- Zn$_2$Ag$_2$CaBa (P$\bar{3}$m1, trigonal), (11$\bar{2}$0) face, slab thickness = 7.0 Å: HSEsol+SOC (remark: doubtful: it includes the strain energy of another functional's geometry) surface energy 0.75 J m-2